{"formula": "In(101)/RuSi(110)", "xc": "r²SCAN+rVV10", "interface separation energy [J/m^2]": 1.68, "W_adh (upper limit 2 × metal surface energy) [J/m^2]": 1.03, "contact angle [deg]": 0, "interfacial spacing d [Å]": 2.46}
{"formula": "film of Fd-3m MgCu2(111) on P-3m1 HfS2(0001)", "xc": "r²SCAN+rVV10", "remark": "this method failed a lab check: work of separation", "work of separation per unit area [J/m^2]": 1.01}
{"formula": "C2/c Bi2Se3O10(100) on Fm-3m HoN(100)", "xc": "r²SCAN+rVV10", "work of separation per unit area [J/m^2]": 1.18, "minimum interfacial distance [Å]": 1.84, "interface dipole potential [eV]": 2.50}
{"formula": "Ga(010)/Sc2Si2O7(110)", "xc": "r²SCAN+rVV10", "remark": "this method failed a lab check: a work of adhesion's change between two substrates", "interface separation energy [J/m^2]": 0.51, "W_adh (upper limit 2 × metal surface energy) [J/m^2]": 0.51, "contact angle [deg]": 128}